crystal; space group; method; elastic stiffness constant C44 [GPa]; Poisson's ratio (Voigt–Reuss–Hill average); speed of sound (longitudinal, polycrystalline) [km/s]; shear sound speed (polycrystalline) [km/s]; θD from elastic constants [K]
Cu5Hg; P-62m; PET-MAD-S 1.6 (machine-learned potential); 44.10; 0.349; 3.941; 1.900; 269.6